DFT results

| crystal | symmetry | functional | calculated band gap [eV] |
|---|---|---|---|
| K2PbSe2 | No. 164 | r2SCAN+D3(BJ) | 1.42 |